{"compound": "Mo3S4Te2", "space_group": "P3m1, trigonal", "system": "biaxially strained by -1% in the (0001) plane", "method": "vdW-DF3-opt2", "energy relative to the unstrained structure [meV atom⁻¹]": 3.160, "average in-plane stress (tensile positive) [GPa]": -2.358}
{"compound": "Fe2Ni12GaGe", "space_group": "I4/mmm, tetragonal", "method": "PET-OMat-S (machine-learned potential)", "bulk modulus [GPa]": 183}